Simulation summary

According to HSEsol+SOC, a (1 0 0) slab of orthorhombic PbSn2Te3 (space group Immm) (slab thickness = 6.7 Å) (remark: doubtful) has a work function φ of 4.49 eV.
At the HSE level, a (110) film of CaLa4Au5 (about 10 Å thick ({110} on the underlying cubic axes)) (remark: doubtful: this k-mesh is coarse for a metal) shows a work function φ of 2.83 eV.
At the GGA-PBEsol level, a (11-20) slab of hexagonal Ti2In (space group P63/mmc) (slab thickness = 4.7 Å) shows a work function φ of 4.35 eV.
According to HSE, a (0 0 1) slab of monoclinic MgPd7Sb2As2 (space group C2/m) (slab thickness = 15.0 Å) has a work function φ of 4.75 eV.